Calculated properties

compound & case & theory & remark & result \\
\hline
(100) silicon with a 2×1 dimer reconstruction and every dimer atom singly Br-terminated & etch step (*Si)2(*SiBr)SiBr + H2O(g) → (*Si)2SiBr(OH) + *SiHBr (H2O breaking the Si-Si dimer bond), 1.18 nm² cell & transition-state theory on rev-vdW-DF2//r2SCAN+rVV10 & r2SCAN+rVV10 missed its lab check on barriers & common logarithm of the rate in s⁻¹ per empty site for crossing the barrier from the gas at 1 Torr and 25 °C -21.9; common logarithm of the rate in s⁻¹ per empty site for crossing the barrier from the gas at 1 Torr and 250 °C -11.6; common logarithm of the rate in s⁻¹ per empty site for crossing the barrier from the gas at 1 Torr and 600 °C -6.0; log10(k/s⁻¹) for barrier crossing from the adsorbed state at 25 °C -16.4 \\
bare α-quartz SiO2(0001), closed by siloxane bridges & etch step (*O)4Si + HF(g) → (*O)3SiF + *OH (HF breaking the Si-O back bond), 1.44 nm² cell & transition-state theory on r2SCAN+rVV10 & this method missed its lab check on barriers; a higher saddle may lie on the way & log10 of the pseudo-first-order rate constant in s⁻¹ per free site, from the gas at 1 Torr and 25 °C -23.5; log10 of the pseudo-first-order rate constant in s⁻¹ per free site, from the gas at 1 Torr and 250 °C -12.6; log10 of the pseudo-first-order rate constant in s⁻¹ per free site, from the gas at 1 Torr and 600 °C -6.7; log10(k/s⁻¹) from the adsorbed state at 25 °C -18.2; log10(k/s⁻¹) from the adsorbed state at 250 °C -5.8 \\